First-principles data

According to B2GP-PLYP-D3(BJ)//ωB97X-D3(BJ), SiH⁺ formation from gas-phase SiHI (e⁻ + SiHI → SiH⁺ + I + 2e⁻) (remark: not checked against measurements) has a thermodynamic threshold energy at 0 K of 10.85 eV. At the PBEsol (partly with r²SCAN force constants) + T-matrix and Boltzmann transport level, a Zr atom occupying a Si lattice site (Zr_Si) in β-N₄Si₃ (neutral, 1e20 defects/cm³) (remark: the same calculation in r2SCAN missed its lab check; this method makes the pure crystal's conductivity far too high) shows an average defect scattering rate of 2 THz phonons from the force-constant difference alone of 1.8 ns⁻¹, an average defect scattering rate of 3 THz phonons from the force-constant difference alone of 18 ns⁻¹, an average defect scattering rate of 4 THz phonons from the force-constant difference alone of 42 ns⁻¹, an average defect scattering rate of 6 THz phonons from the force-constant difference alone of 170 ns⁻¹, an average defect scattering rate of 8 THz phonons from the force-constant difference alone of 140 ns⁻¹ and an average defect scattering rate of 12 THz phonons from the force-constant difference alone of 85 ns⁻¹. According to DFT (LDA), wurtzite ZnO with Ca on 25% of the cation sites (stress-free, one quasi-random Zn36Ca12O48 cell) (remark: the same calculation in r2SCAN+rVV10 missed its lab check) has a basal-plane high-frequency permittivity ε_∞,11, 3 ∥ c of 4.32 and a high-frequency relative permittivity ε_∞ along c of 4.36. According to rev-vdW-DF2//r²SCAN+rVV10, the etch step (*O)Si(CH3)3 + HI(g) → (*O)SiI(CH3)2 + CH4(g) (HI replacing CH3) on trimethylsilylated α-cristobalite SiO₂(101) with 2.4 OSiMe3 and 2.4 OH per nm² (1.63 nm² cell) (remark: not checked against measurements) has an adsorption energy of the reactant in the initial state, negative when bound of -0.15 eV, an E_rxn, isolated reactants to isolated products of -0.98 eV, a most favorable ΔE_r among the sites examined, with reactants and products both at infinite separation of -1.02 eV, an energy of the adsorbed products relative to the separated reactants, before desorption of -1.15 eV and a ΔE_des of the gaseous product of 0.17 eV. At the DFT (r2SCAN) level, Cl on O's site in amorphous In-Zn oxide (In:Zn = 1:1) (at an O site originally bonded to In at 2.10 Å, In at 2.14 Å, In at 2.17 Å, In at 2.18 Å) (remark: a learned potential made the glass; not checked against measurements; one site in one model) shows an incorporation energy of ½Cl₂ into the O vacancy (initial charge 0, final charge +1, Fermi energy at the CBM, negative if exothermic) of -2.02 eV and an incorporation energy of ½Cl₂ into the O vacancy (initial charge +2, final charge +1, Fermi energy at the CBM, negative if exothermic) of -1.05 eV. At the DD-r²SCAN + one-dimensional multiphonon theory with HSE06 coupling level, the H–H complex (Hᵢ–Hᵢ) in monoclinic HfO₂ (net spin 1 μB at charge +1 and 0 μB at charge 0, in a metastable form at charge +1) (remark: one charge is never the lowest (negative U); one vibration describes it poorly; the host also self-traps holes; from an extrapolated curve; other routes probably dominate; such values missed their lab check badly, and real capture can be far faster) shows a direct multiphonon hole capture cross-section at 300 K, charge state 0 of 1.3e-17 cm². According to hybrid DFT (HSE06), a Pd atom occupying a Si lattice site (Pd_Si) in 4H-CSi (in its lowest form at each charge) (remark: not checked against measurements) has an ε(0/-1) − E_VBM at ΔV/V = -1.5% (hydrostatic) of 1.585 eV, an ε(0/-1) − E_VBM at ΔV/V = +1.5% (hydrostatic) of 1.538 eV, an ε(0/-1) − E_VBM at -2% biaxial (001) strain of 1.600 eV, an ε(0/-1) − E_VBM at +2% biaxial (001) strain of 1.351 eV, a Fermi level above E_V at which the stable charge state changes between 0 and -1, for the lowest-energy defect orientation at -1% strain under uniaxial stress along [100] of 1.563 eV and a Fermi level above E_V at which the stable charge state changes between 0 and -1, for the lowest-energy defect orientation at +1% strain under uniaxial stress along [100] of 1.547 eV. At the a collision-limit estimate on r²SCAN-D4//PBE0-D3(BJ) level, the gas-phase reaction [InMe2(OH)]2 → 2 InMe2(OH) (remark: not checked against measurements) shows a common logarithm of an upper bound on the high-pressure-limit rate constant in s⁻¹ at 200 °C of -2.2, a common logarithm of an upper bound on the high-pressure-limit rate constant in s⁻¹ at 300 °C of 1.7 and a common logarithm of an upper bound on the high-pressure-limit rate constant in s⁻¹ at 400 °C of 4.4. At the r²SCAN+rVV10 level, a 4-atom Ni cluster on Ag(111) (unreacted with the surface) (remark: this method missed its lab check) shows an energy of the heaped or upright form less the flat-lying form of -0.03 eV. At the DFT (r2SCAN) level, interstitial C (Cᵢ) in zinc blende BN (charge +1, 1 unpaired electron) shows a shortest C–N interatomic distance of 1.23 Å, a C–N stretching force constant for the nearest N atom of 71.6 eV/Å², a shortest C–B distance around C (×2) of 1.51 Å and a radial force constant k_r between C and each of its 2 nearest B neighbours of 19.1 eV/Å². According to DFT (r2SCAN), a Ga atom (bonded to 4 O; 3.77 Å from the defect) at an O vacancy (charge +2; the missing O was bonded to 3 In and 1 Zn; nearest metals In at 2.2 Å, In at 2.4 Å, Zn at 2.5 Å, In at 2.5 Å and Zn at 3.1 Å) in InGaZnO₄ in the amorphous phase (remark: such values missed their lab check; a learned potential made the glass) has a ⁷¹Ga quadrupolar coupling constant C_Q of -17.5 MHz and a η_Q of 0.55. At the r²SCAN with HSE06 band edges level, a Co atom occupying a Si lattice site (Co_Si) in N₂OSi₂ (space group Cmc2₁, #36) (remark: such peaks were too low in GaN; this method missed its lab check on levels) shows a free-to-bound emission peak (radiative hole capture, initial q = -2) of 3.25 eV. At the r²SCAN+rVV10//rev-vdW-DF2 level, the reaction CO2* → CO* + O* on Ru(0001) precovered with 9.8 O per nm² (1.02 nm² cell) (remark: not checked against measurements) shows a surface reaction energy ΔE, each adsorbate in its own cell of -0.62 eV. According to ωB97M-V//ωB97X-D3(BJ), gaseous TaCl3(OtBu)⁻ (anion of: (tert-butoxo)trichlorotantalum) (remark: spin-contaminated) has a ground-state multiplicity of 1. At the PBE0-D3(BJ) level, gaseous Y(iPrCp)3 shows a molecular dipole moment of 0.30 D, an orbital energy of the HOMO of -5.43 eV, a calculated HOMO/LUMO gap, ΔE_H-L of 4.37 eV, a zero-point vibrational energy of 1325.6 kJ/mol, an absolute entropy at 298 K (standard state) of 722 J/(mol K) and a harmonic frequency of the mode with the highest IR intensity of 787 cm⁻¹. According to DFT (r2SCAN), an unsupported (110) film with a thickness of 3.04 nm, made of AlNi (space group Pm3̄m, #221) (15 atomic layers, with 8.6 F atoms/nm² adsorbed in an ordered layer on the top face) (remark: not checked against measurements) has an E_ads per F atom (vs. ½ F₂, negative = exothermic, ZPE excluded) of -3.86 eV. At the binary-encounter-Bethe (BEB) theory on Hartree-Fock orbitals with an ωB97M-V threshold level, gaseous Mg(OH)(OtBu) (name: (tert-butoxo)(hydroxo)magnesium) (remark: not checked against measurements) shows a 70 eV total electron ionisation (EI) cross-section of 16.7 Å², a 100 eV total electron ionisation (EI) cross-section of 16.5 Å², a 200 eV total electron ionisation (EI) cross-section of 13.3 Å², a 500 eV total electron ionisation (EI) cross-section of 7.87 Å² and a 1000 eV total electron ionisation (EI) cross-section of 4.79 Å². At the ωB97M-V//ωB97X-D3(BJ) level, the gas-phase reaction Si(CH3)3(NHSi(CH3)3) + HOSiH2OSiH2OH → Si(CH3)3(OSiH2OSiH2OH) + Si(CH3)3(NH2) (second reactant: a molecular model of a pair of neighbouring silanols; surface modeled: silica) (remark: not checked against measurements; a proton relay through the neighboring OH wasn't searched, and can be far lower) shows a Δ‡H at 298 K (singlet PES, referenced to separated reactants) of 49.6 kJ/mol. According to ωB97M-V//ωB97X-D3(BJ), the gas-phase dissociation RhCp(CO)(CNMe) → RhCp(CNMe) + CO (CNMe: methyl isocyanide) (remark: not checked against measurements; a ground state's spin is unsure) has a BDE at 0 K of 2.22 eV. At the r²SCAN+rVV10 level, HfCl4 adsorbed on a full inhibitor layer of aniline (bound by aniline → C6H6N* + ½ H2; 3.9 per nm²) on Cu(100) (clean surface) (1.01 nm² cell) shows a minimum Hf(molecule)–C(inhibitor) distance of 3.14 Å, a precursor Hf height above the top non-hydrogen atom of the undisturbed layer of 1.3 Å and a net Bader charge of the adsorbed molecule of -0.05 e. According to DFT (r2SCAN), an O atom (of a hydroxyl; neighbours Zn at 2.05 Å (which has 4 O), Zn at 2.06 Å (3 O), Zn at 2.22 Å (4 O); H at 0.975 Å; 0.98 Å from the defect) at an O vacancy holding two H (charge +2; as one H on metal and a hydroxyl; the missing O was bonded to 4 Zn; nearest metals Zn at 2.1 Å, Zn at 2.2 Å, Zn at 2.3 Å, Zn at 2.8 Å and Zn at 3.7 Å) in amorphous GaZnO_x (Ga/Zn = 1/5) (remark: such values missed their lab check; a learned potential made the glass) has a C_Q (e²qQ/h) of ¹⁷O of -5.53 MHz and a η_Q of 0.16. At the PBE0-D3(BJ)/SMD//B3LYP-D4 with no outer waters level, the aqueous conversion of [Zn(C8H4O4)(H2O)5] (octahedral, singlet, ligand bound by 1 carboxyl O) to [Zn(C8H4O4)(H2O)3] (trigonal bipyramidal, singlet, ligand bound by 2 carboxyl O) (balanced by liquid water; ligand, in any protonation state: phthalate) (remark: not checked against measurements) shows a standard Gibbs free energy change at 25 °C of 1.1 kJ/mol. According to rev-vdW-DF2, cyclo[C(CCH₃)CCHCHCH]* on Si-terminated CoSi₂(111) has a nearest surface Si distance from adsorbate C of 1.88 Å, a nearest surface Co distance from adsorbate C of 2.12 Å and a maximum C-C bond length within the adsorbate of 1.52 Å. At the optB88-vdW//r²SCAN+rVV10 level, the reaction Ti(NMe2)4 → TiC8H24N4(H)* (in which the surface's O-H bond parts, with what it took from the surface in brackets; Ti(NMe2)4 = tetrakis(dimethylamido)titanium) on amorphous Al₂O₃ surface with an OH density of 7.2 nm⁻² (1.11 nm² cell) (remark: not checked against measurements; one patch of a glass that a learned potential made; the slab has a lower form) shows a final-state energy with products adsorbed, relative to reactants at infinite separation of -2.28 eV.